Simulation summary

Li substituting for Pd (site 3 of 4) in TiPd9Al2 in P4/mmm (1 in 36) was studied in DFT (r2SCAN), where its lattice constant a equals 3.902 Å, its lattice constant c equals 11.46 Å, its mean distance from the doped site to its 12 nearest neighbours equals 2.721 Å and its change in volume per atom equals -0.349 %.
Within DFT (r2SCAN), Hf4FeNiAs2 in No. 6 is found to have a lattice constant a of 5.276 Å, a lattice constant b of 3.660 Å, a lattice constant c of 7.501 Å, a density of 11.84 g/cm³, a mean distance to the nearest neighbour of 2.516 Å and a mean distance from Hf to its 7 nearest neighbours of 2.773 Å.
Within r²SCAN+D3(BJ), Ti3MoS4Se2Te2 in No. 8 is found to have a magnetic moment of 0.17 μB per atom.
Pd6Zn2B in No. 225 was studied in hybrid DFT (HSE06), where its calculated band gap equals 0.00 eV.